Calculated properties

1. CrGeSe3 [R-3]: r2SCAN+rVV10 electron DOS effective mass 1.2 m_e, N_C (300 K) 3.2e+19 per cm³, CB1–CB2 separation within the CBM spin channel 0.58 eV, absolute energy difference between the majority- and minority-spin conduction band edges 0.13 eV, hole effective mass 2.4 m_e, hole DOS mass m_dh 4.9 m_e
2. brownmillerite Sr2Mn2O5 [Ima2, No. 46]: r2SCAN+U electron DOS effective mass 1.9 m_e, N_C (300 K) 6.6e+19 per cm³, CB1–CB2 separation within the CBM spin channel 0.10 eV, absolute energy difference between the majority- and minority-spin conduction band edges 0.13 eV, hole effective mass 2.3 m_e, hole DOS mass m_dh 1.8 m_e
3. NaLiPbF6 [P-31c]: r2SCAN electron DOS effective mass 1.0 m_e, N_C (300 K) 2.7e+19 per cm³, spacing of the two lowest CBs 0.39 eV, hole effective mass 21 m_e, hole DOS mass m_dh 31 m_e, effective density of states in the valence band at 300 K 4.3e+21 per cm³
4. NaTlTiCl6 [P312, No. 149]: r2SCAN+rVV10 electron DOS effective mass 6.8 m_e, N_C (300 K) 4.5e+20 per cm³, spacing of the two lowest CBs 0.02 eV, hole effective mass 0.76 m_e, hole DOS mass m_dh 0.73 m_e, effective density of states in the valence band at 300 K 1.6e+19 per cm³
5. C24H20BCs [I-42m]: r2SCAN+rVV10 electron DOS effective mass 4.2 m_e, N_C (300 K) 2.2e+20 per cm³, spacing of the two lowest CBs 0.11 eV, hole effective mass 24 m_e, hole DOS mass m_dh 20 m_e, effective density of states in the valence band at 300 K 2.2e+21 per cm³
6. bowieite (Rh2S3): r2SCAN electron DOS effective mass 2.0 m_e, N_C (300 K) 7.3e+19 per cm³, spacing of the two lowest CBs 0.01 eV, hole effective mass 0.78 m_e, hole DOS mass m_dh 0.84 m_e, effective density of states in the valence band at 300 K 1.9e+19 per cm³
7. Rb3Ca(AsO4)2 [C2/m]: r2SCAN electron DOS effective mass 3.8 m_e, N_C (300 K) 1.8e+20 per cm³, CB1–CB2 separation within the CBM spin channel 3.94 eV, absolute energy difference between the majority- and minority-spin conduction band edges 3.53 eV, hole effective mass 4.6 m_e, hole DOS mass m_dh 5.8 m_e
8. Ra2HgO2Br2 [C2/m, No. 12]: r2SCAN+rVV10 electron DOS effective mass 0.44 m_e, N_C (300 K) 7.3e+18 per cm³, spacing of the two lowest CBs 1.49 eV, hole effective mass 5.4 m_e, hole DOS mass m_dh 14 m_e, effective density of states in the valence band at 300 K 1.3e+21 per cm³
9. Ho2Si4CN6 [P2_1/c, No. 14]: r2SCAN electron DOS effective mass 1.8 m_e, N_C (300 K) 6.1e+19 per cm³, spacing of the two lowest CBs 0.04 eV, hole effective mass 2.4 m_e, hole DOS mass m_dh 4.5 m_e, effective density of states in the valence band at 300 K 2.4e+20 per cm³
10. triclinic FeVO4 [P-1]: r2SCAN+U electron DOS effective mass 13 m_e, N_C (300 K) 1.2e+21 per cm³, CB1–CB2 separation within the CBM spin channel 0.01 eV, hole effective mass 17 m_e, hole DOS mass m_dh 13 m_e, effective density of states in the valence band at 300 K 1.2e+21 per cm³
11. Rb4Te2S5 [Cm, No. 8]: r2SCAN+rVV10 electron DOS effective mass 1.1 m_e, N_C (300 K) 2.7e+19 per cm³, spacing of the two lowest CBs 0.42 eV, hole effective mass 14 m_e, hole DOS mass m_dh 13 m_e, effective density of states in the valence band at 300 K 1.2e+21 per cm³
12. CaZnNp2O8 [Cmmm, No. 65]: r2SCAN electron DOS effective mass 5.4 m_e, N_C (300 K) 3.2e+20 per cm³, CB1–CB2 separation within the CBM spin channel 0.00 eV, hole effective mass 32 m_e, hole DOS mass m_dh 16 m_e, effective density of states in the valence band at 300 K 1.6e+21 per cm³